Simulation summary

| compound | symmetry | case | method | density of states within about 0.2 eV of the Fermi level [states/eV per atom] | mean Fermi velocity [10⁵ m/s] | energy relative to the unstrained cell [meV/atom] | uniaxial stress, positive in tension [GPa] |
|---|---|---|---|---|---|---|---|
| 1T-PtSe2 | P-3m1 | +1% uniaxial strain along [11-20] | r2SCAN+D3(BJ) | 0.161 | 3.456 | 0.863 | 1.257 |